Calculated properties

crystal, symmetry, functional, long-wavelength refractive index, high-frequency relative permittivity, refractive index at 589 nm, double refraction at long wavelengths, birefringence value (Δn) at λ = 589 nm, energy at which direct absorption first reaches 1 per micrometre [eV]
SrLaCuTeS₂, "Cmcm, orthorhombic", r2SCAN+rVV10 shifted to the HSE06 gap, 2.49, 6.20, 2.71, 0.105, 0.130, 2.51
tungsten ditelluride (WTe₂), "P-6m2, hexagonal", r2SCAN+rVV10 shifted to the HSE06 gap, 3.53, 12.4, 4.42, 0.880, 1.666, 1.45